First-principles data

ordered BeTe0.75S0.25 (P-43m, cubic) by DFT-PBE (remark: doubtful: it includes the strain energy of another functional's geometry) → ΔH_mix relative to BeTe (F-43m) and BeS (F-43m) 63.17 meV per atom